First-principles data

In2Sn2BiSb (space group P-4m2) was studied in PET-OMat-S (machine-learned potential), where its mixing enthalpy with respect to F-43m InSnBi and F-43m InSnSb equals 5.527 meV per atom.